DFT results

Within DD-RSH-CAM, interstitial B in CuAu-ordered GaAlAs2 (P-4m2) (an ordered alloy) is found to have a nearest-neighbour B–As distance, charge state +3 of 2.07 Å, a nearest-neighbour B–Ga distance, charge state +1 of 1.97 Å, a nearest-neighbour B–As distance, charge state -1 of 1.95 Å and a nearest-neighbour B–As distance, charge state -2 of 1.99 Å. Within transition-state theory on r²SCAN+rVV10, one Xe atom in OSG (SiCOH) with one methyl group per three Si atoms (modeled as Si$_{30}$C$_{10}$O$_{55}$H$_{30}$) (at one supercell's bottleneck, with a closest Xe–H contact of 2.77 Å and its centre 0.87 Å from the nearest atom of the empty host) (remark: not checked against measurements; the glass is a bond-switching model; uncertain by an order of magnitude or more; a real film may be far more permeable) is found to have a log10 permeability coefficient (mol m⁻¹ s⁻¹ Pa⁻¹) for that cell at 25 °C, dilute gas of -29.4, a log10 permeability coefficient (mol m⁻¹ s⁻¹ Pa⁻¹) for that cell at 200 °C, dilute gas of -23.8 and a log10 permeability coefficient (mol m⁻¹ s⁻¹ Pa⁻¹) for that cell at 400 °C, dilute gas of -20.9. one Cu atom on free-standing pristine monolayer InSe was studied in rev-vdW-DF2 on r²SCAN+rVV10 geometries (remark: not checked against measurements; may not be converged; a trap on the path costs more to leave), where its out-of-plane migration barrier through the layer from the landing site equals 0.29 eV. Within r²SCAN molecular dynamics, a recoiling Ge atom in Ge (Fd-3m) (bonded to 4 Ge, 144-atom cell at 0 K, kicked along [-1 -0.32 -0.49], 54° from pointing at a bonded neighbour, on a line that passes 0.6 Å from the Ge atom 4.7 Å ahead, one trajectory after a recoil of 14.3 eV) is found to have a PKA displacement magnitude Δr(t = 6.68 fs) of 0.41 Å, a PKA displacement magnitude Δr(t = 8.56 fs) of 0.52 Å, a PKA displacement magnitude Δr(t = 12.41 fs) of 0.74 Å, a PKA displacement magnitude Δr(t = 18.49 fs) of 1.08 Å, a PKA displacement magnitude Δr(t = 27.13 fs) of 1.52 Å and a PKA displacement magnitude Δr(t = 41.17 fs) of 2.18 Å. the gas-phase ion-pair formation e⁻ + WFCl5 → WCl5⁺ + F⁻ + e⁻ was studied in B2GP-PLYP-D3(BJ)//ωB97X-D3(BJ) (remark: not checked against measurements), where its thermochemical threshold at 0 K equals 8.92 eV. the reaction SiH3OC(CH3)(CHC(CH3)(O))* → acac* + SiH3* on Ni/Si-terminated NiSi(111) (acac: acetylacetonate) was studied in harmonic transition-state theory on r²SCAN+rVV10//rev-vdW-DF2 (remark: the same calculation in rev-vdW-DF2 missed its lab check on barriers), where its log10 of the backward rate constant in site⁻¹ s⁻¹ at 300 °C and unit coverages equals 1.3 and its log10 of the reactive sticking coefficient at 300 °C equals 0.0. An O atom (bonded to 2 Ga and 1 Zn; 2.88 Å from the defect) at interstitial H (charge -1; as a hydroxyl; nearest metals Zn at 2.5 Å, In at 2.9 Å, Ga at 3.3 Å, Ga at 3.4 Å and Zn at 3.6 Å) in amorphous InGaZnO4 of low density (4.75 g/cm³) was studied in LAK on r²SCAN geometries (remark: such values missed their lab check; a learned potential made the glass; it may ionize in a larger cell; metals trap two of the electrons, and in HSE06 such forms are almost never as stable as charge +1), where its ¹⁷O NMR quadrupolar coupling parameter C_Q equals 5.23 MHz. Within r²SCAN+rVV10, one Ni atom on free-standing monolayer h-BN with a six-atom hole (one ring) (where it lands, in a periodic sheet of 66 atoms) is found to have a HOMO energy relative to the vacuum level on the atom's side of -4.31 eV and a lowest unoccupied molecular orbital (LUMO) energy with respect to the vacuum on the atom's side of the sheet of -3.03 eV. Within RPBE//rev-vdW-DF2, the reaction CH3N* → CH2N* + H* on Si-terminated C49-TiSi2(021) (axes a < c < b) (remark: not checked against measurements) is found to have an energy change of the surface reaction, each species adsorbed on its own of 0.41 eV. Within ωB97M-V//ωB97X-D3(BJ), the gas-phase dissociation nBuOH → nPr + CH2OH (parent molecule: 1-butanol) (remark: not checked against measurements) is found to have a bond cleavage energy at 0 K of 3.61 eV. N_Si at a Si dangling-bond site backed by three Si atoms near the Si(001)/HfO$_2$ interface (interface 2 (lower Si(001) face in contact with HfO$_2$), 0.7 Å into the Si) was studied in HISS (remark: one site in one model; one charge is only metastable; its depth differs with its charge; the same calculation in HSE06 missed its lab check), where its thermodynamic transition level ε(0/-1) relative to the Si valence band maximum equals 1.97 eV and its thermodynamic transition level ε(0/-2) relative to the Si valence band maximum equals 1.58 eV. Within HSE06 (relaxed in HSE06) + transition-state theory with r²SCAN prefactors, hydrogen interstitial (H_i) in amorphous Ga-Zn oxide with Ga:Zn = 5:1 (structure 1, 174 atoms per cell) (remark: a learned potential made the glass; the activation energy is too high, to judge by measurements) is found to have a log10 diffusion coefficient (cm²/s) of the defect with charge +1 at T = 100 °C of -19.9, a log10 diffusion coefficient (cm²/s) of the defect with charge +1 at T = 200 °C of -16.1, a log10 diffusion coefficient (cm²/s) of the defect with charge +1 at T = 300 °C of -13.5 and a log10 diffusion coefficient (cm²/s) of the defect with charge +1 at T = 400 °C of -11.7. Within r²SCAN-D4//ωB97X-D3(BJ), the gas-phase dissociative ionization e⁻ + Mo(PhEt)(CO)2 → Mo(CO)2 + PhEt⁺ + 2 e⁻ (PhEt: ethylbenzene) (remark: not checked against measurements; a ground state's spin is unsure) is found to have a thermochemical threshold at 0 K of 11.37 eV. A Hf atom (bonded to 7 O at 2.05 to 2.27 Å; 2.6 Å from the defect's centre; 1.0 Å into the monoclinic HfO2 from the interface) at an O vacancy with added 2 H (charge +4; 0.9 Å into the amorphous SiO2 from the interface) in a stack of monoclinic HfO2(001) on amorphous SiO2 was studied in PBEsol ΔSCF on HSE06 geometries (remark: atoms' shifts narrowly missed their lab check; one small model of the interface; includes a wider rearrangement of the stack; atoms move off their sites; the passivant doesn't stay bonded at the defect; the defect has rebonded away from its first site; the frozen core made Hf's shifts 21% too large in test molecules), where its E$_B$(Hf 4f, with defect) − E$_B$(Hf 4f, same atom without defect) equals 0.90 eV, its Hf 4f ΔBE, initial-state part (with defect minus without, same atom) equals 0.90 eV and its contribution of final-state screening to the hafnium 4f XPS shift compared with the same atom without the defect equals 0.00 eV. Within PBEsol (partly with r²SCAN force constants) + T-matrix and Boltzmann transport, a vacancy on N's site in BN (F-43m) (charge +3, no free-carrier scattering, 1e20 defects/cm³) (remark: the same calculation in r2SCAN missed its lab check on dopants that give free carriers; the defect's scattering is probably a little low; a lower structure may have been missed; this charge state may not be the stable one) is found to have a κ$_L$ at 200 K of 614 W/m·K, a κ$_L$ at 400 K of 261 W/m·K and a κ$_L$ at 600 K of 209 W/m·K. Ge–O bond cleavage in GeH$_2$(GeH$_3$)–OH (germanium cluster model) by HCl in aqueous solution (1 M pre-complexed etchant, +3 explicit H2O, associative route) was studied in ωB97M-V/SMD//B3LYP-D4 (remark: this method missed its lab check; no saddle was found, so a constrained structure stands in for it), where its electronic energy of TS2 (Ge-O bond cleavage) relative to the separated reactants equals -46.9 kJ/mol. Within r²SCAN-D4//ωB97X-D3(BJ), the gas-phase dissociative ionization e⁻ + B(OEt)3 → B(OEt)2⁺ + OEt + 2 e⁻ (remark: not checked against measurements; a structure keeps a stray imaginary mode) is found to have a thermochemical threshold at 0 K of 11.22 eV. Within optB86b-vdW on r²SCAN geometries, vacancy-assisted Cu migration in TaSi$_2$ (No. 180) (on the Si sublattice, in a pair with one Si vacancy) (remark: the same calculation in r2SCAN missed its lab check) is found to have an E$_a$ for diffusion at constant c$_v$ of 1.10 eV. Within rev-vdW-DF2, the band of the symmetric N-H stretch of NH2 bonded to two Ru (one mode per cell) at the reacting site after the step NH3 → NH2* + H* (NH3 dissociates at a bond to H) on pristine Ru(0001) (A$_{cell}$ = 1.0 nm²) (remark: the product may have lower forms) is found to have a mean bond length ⟨r⟩ of the stretching bonds of 1.027 Å. ion-pair production in the gas phase (e + TaF$_4$Cl → TaF$_3$Cl⁺ + F⁻ + e) was studied in ωB97M-V//ωB97X-D3(BJ) (remark: not checked against measurements), where its thermochemical threshold at 0 K equals 10.05 eV. the aqueous cleavage of the Si-Si bond of SiH(OH)-SiH2 in the ring SiH(OH)(SiH2)3 (a cluster model of amorphous silicon) by HF (3 additional explicit water molecules, 1 M etchant, associative mechanism) was studied in r²SCAN-D4/SMD//B3LYP-D4 (remark: this method missed its lab check), where its Gibbs energy of activation at 25 °C taken as the largest increase from the reactants or any preceding minimum equals 50.6 kJ/mol and its log10 k (Eyring, per bond, k in s⁻¹, 25 °C, 1 M etchant) equals 3.9. the 180° wall between polar domains on the (21$\bar{3}$0) plane of wurtzite ZnS (IDB* with kinks 2.5 u.c. apart, migration step = shift of the existing kinks, +4% biaxial strain ⊥ c) was studied in DFT (r2SCAN) (remark: not checked against measurements), where its domain wall energy equals 123.6 mJ/m², its Peierls barrier of the domain wall per unit area equals 69.3 mJ/m² and its polarization change across the domain wall equals 116.1 μC/cm². The reaction [C2H4S2]H* + HfCl4 → [C2H4S2]HfCl3* + HCl at a full inhibitor layer of 1,2-ethanedithiol (bound by ethanedithiol + NH2* → C2H5S2* + NH3; 3.4 per nm²), less one molecule per cell, on NH$_2$/NH-terminated amorphous Si$_3$N$_4$ (4.3 NH$_2$/nm², 4.3 NH/nm²) (cell footprint 1.16 nm², gas pressure set to 10 Pa) was studied in transition-state theory on ωB97M-V//r²SCAN+rVV10 (remark: not checked against measurements; a lower path may exist; its edge-sharing tetrahedra may be unusually reactive; one patch of a glass that a learned potential made; the reference layer relaxed to a lower form; the slab has a lower form; with estimated vibrations), where its log10 of the net turnover frequency in s⁻¹ at 150 °C, neglecting competing reactions equals -7.3, its log10 of the net turnover frequency in s⁻¹ at 250 °C, neglecting competing reactions equals -3.5 and its log10 of the net turnover frequency in s⁻¹ at 350 °C, neglecting competing reactions equals -2.6. Within hybrid DFT (HSE06), the Zr self-interstitial in monoclinic ZrO$_2$ (charge +3, spin 1/2, about C1 symmetry, nucleus: O with 4 Zr at 2.07 to 2.30 Å, 4.02 Å from the atom with the most spin) is found to have a ¹⁷O principal hyperfine coupling constant (smallest in magnitude) of 1.33 MHz, a ¹⁷O A-tensor eigenvalue of intermediate magnitude of 1.87 MHz, a principal component of A(¹⁷O) with the largest absolute value of -5.01 MHz and a core contribution to the ¹⁷O Fermi contact term of 1.29 MHz.